Crystal	Symmetry	System	Theory	Result
Cd$_{2}$Sn$_{2}$Sb$_{3}$As	#5	(111) surface, terminated by Cd over CdSn$_{2}$ and, on the other side, terminated by Sb$_{3}$As over CdSn$_{2}$	r²SCAN+rVV10	average surface energy 0.54 J/m2; mean surface stress (f$_{xx}$ + f$_{yy}$)/2 (tension positive) 0.2 N/m
Ca$_{3}$WO$_{6}$	#14	(001) surface, terminated by O over Ca and, on the other side, terminated by O over O and CaW	r2SCAN meta-GGA	average surface energy 1.13 J/m2; occupied surface-state energy relative to the VBM 0.61 eV; mean surface stress (f$_{xx}$ + f$_{yy}$)/2 (tension positive) 0.3 N/m
Ni2FeSe4	C2/m	(001) surface, ending in half a plane of Ni over Se	r2SCAN meta-GGA	average surface energy 0.54 J/m2; mean surface stress (f$_{xx}$ + f$_{yy}$)/2 (tension positive) 1.1 N/m
SrYSi4N7	P63mc	(10-11) surface, ending in N over N, Sr (out of SrSi) and Si and, on the other side, ending in Si (out of SrSi) over 4 N	r2SCAN meta-GGA	average surface energy 2.19 J/m2; mean surface stress (f$_{xx}$ + f$_{yy}$)/2 (tension positive) 0.4 N/m
Mn3Al10	P63/mmc	(10-11) surface, ending in Mn2Al over 3 Al and, on the other side, ending in 3 Al over 2 Al	r2SCAN meta-GGA	average surface energy 1.47 J/m2; mean surface stress (f$_{xx}$ + f$_{yy}$)/2 (tension positive) 1.0 N/m
LaY3Se6	P21/m	(100) surface, ending in Se over Y and, on the other side, ending in Se over Y, Se and Se	r²SCAN+rVV10	average surface energy 0.83 J/m2; mean surface stress (f$_{xx}$ + f$_{yy}$)/2 (tension positive) 0.2 N/m
Ni$_{2}$CuAl$_{3}$	#123	(001) surface, terminated by Al over Ni, Al and Ni and, on the other side, terminated by Cu over Al	r2SCAN meta-GGA	average surface energy 1.80 J/m2; mean surface stress (f$_{xx}$ + f$_{yy}$)/2 (tension positive) 2.8 N/m
GaGeAsS	#156	(0001) surface, terminated by S over Ga and, on the other side, terminated by As over Ge	r²SCAN+rVV10	average surface energy 0.13 J/m2; cleavage energy E$_{cl}$ 16.5 meV/Å^2; mean surface stress (f$_{xx}$ + f$_{yy}$)/2 (tension positive) 0.1 N/m
Cu2GaAlTe4	I-42m	(103) surface, ending in half a plane of Cu over Te and Ga and, on the other side, ending in half a plane of Cu over Te and Al	r²SCAN+rVV10	average surface energy 0.57 J/m2; mean surface stress (f$_{xx}$ + f$_{yy}$)/2 (tension positive) 0.2 N/m
Sc2Rh5GaB2	P4/mbm	(210) surface, ending in Sc over Rh (out of Rh3Ga) and Sc and, on the other side, ending in Sc over Rh2Ga (out of Rh3Ga) and Sc	r2SCAN meta-GGA	average surface energy 2.35 J/m2; mean surface stress (f$_{xx}$ + f$_{yy}$)/2 (tension positive) 2.0 N/m
Y$_{2}$Ni$_{3}$RhGa$_{4}$	#115	(001) surface, terminated by Ni over 2 Ga and, on the other side, terminated by Y over Ga	r2SCAN meta-GGA	average surface energy 1.75 J/m2; mean surface stress (f$_{xx}$ + f$_{yy}$)/2 (tension positive) 0.6 N/m
PrRh$_{3}$B	#221	(100) surface, terminated by Rh$_{2}$B over PrRh and, on the other side, terminated by PrRh over Rh$_{2}$B	r2SCAN meta-GGA	average surface energy 2.01 J/m2; mean surface stress (f$_{xx}$ + f$_{yy}$)/2 (tension positive) 1.9 N/m